First-principles data

DD-RSH-CAM gives Na2MgZrSe4 (P2/m) a calculated widest band gap in the vicinity of the Fermi level of 1.674 eV and a calculated energy of the lowest unoccupied state relative to the highest occupied state of 1.674 eV.

DFT (r2SCAN) gives the point defect V$_\text{Co}$[0] (next to 5 Fe and 3 Ge) in Fe$_{2}$Co$_{3}$Ge (No. 164) (36-atom supercell, referenced to the pure elements) (remark: doubtful) an E$_{f}$ of 1.0 eV.